Calculated properties

Task: estimate the HSE06, as a correction to r2SCAN result for the (100) facet of tetragonal CaZrV2O8 in I-4m2.
Answer: EA (HSE06) 4.66 eV and ionisation potential at the HSE06 level 8.64 eV

Q: What does HSE06, as a correction to r2SCAN give for the (100) facet of cubic Cu3TaTe4 (copper tantalum telluride) in P-43m?
A: The EA (HSE06) is 2.98 eV and the ionization energy of the lowest-energy surface (HSE06) is 4.84 eV.

Task: estimate the HSE06, as a correction to r2SCAN result for the (100) facet of zircon-type yttrium vanadate.
Answer: EA (HSE06) 4.11 eV and ionisation potential at the HSE06 level 8.70 eV

Q: What does HSE06, as a correction to r2SCAN give for the (010) facet of monoclinic SrBiO3 (remark: about 0.4 eV less on a face of like energy)?
A: The EA (HSE06) is 3.98 eV and the ionisation potential at the HSE06 level is 5.18 eV.

Task: estimate the HSE06, as a correction to r2SCAN result for the (110) surface of MgTa2O6 in P42/mnm.
Answer: EA (HSE06) 4.20 eV and ionisation potential at the HSE06 level 8.64 eV

Task: estimate the HSE06, as a correction to r2SCAN result for the (0001) facet of ilmenite-type sodium metaniobate in R-3.
Answer: EA (HSE06) 0.65 eV and ionization energy of the lowest-energy surface (HSE06) 6.41 eV

Q: What does HSE06, as a correction to r2SCAN give for the (110) facet of cubic Pb2MgWO6 (PMW) in Fm-3m (remark: about 1.1 eV less on a face of like energy; the crystal distorts in a learned potential)?
A: The EA (HSE06) is 3.49 eV and the ionization energy of the lowest-energy surface (HSE06) is 7.05 eV.

Task: estimate the HSE06, as a correction to r2SCAN result for the (110) facet of tetragonal GaTiTaO6 in P42nm.
Answer: EA (HSE06) 4.94 eV and ionisation potential at the HSE06 level 8.50 eV

Q: What does HSE06, as a correction to r2SCAN give for the (001) facet of tetragonal Cu2MgGeTe4 in I-42m?
A: The EA (HSE06) is 4.13 eV and the ionization energy of the lowest-energy surface (HSE06) is 5.11 eV.

Task: estimate the HSE06, as a correction to r2SCAN result for the (001) surface of Ba2CaWO6 in I4/m (remark: from the mean of two faces 1.1 eV apart; about 1.4 eV less on a face of like energy).
Answer: EA (HSE06) 1.42 eV and ionization energy of the lowest-energy surface (HSE06) 5.83 eV

Task: estimate the HSE06, as a correction to r2SCAN result for the (010) facet of orthorhombic Tb(SeO3)Cl in Pnma (remark: about 0.4 eV more on a face of like energy; 4f levels left out).
Answer: EA (HSE06) 2.21 eV and ionisation potential at the HSE06 level 8.36 eV

Q: What does HSE06, as a correction to r2SCAN give for the (100) facet of tetragonal HfSiO4 (hafnium(IV) silicate) in I41/amd?
A: The EA (HSE06) is 1.88 eV and the ionisation potential at the HSE06 level is 9.12 eV.

Q: What does HSE06, as a correction to r2SCAN give for the (001) facet of monoclinic Cu2CdGeTe3Se in Cm?
A: The EA (HSE06) is 4.28 eV and the ionization energy of the lowest-energy surface (HSE06) is 5.01 eV.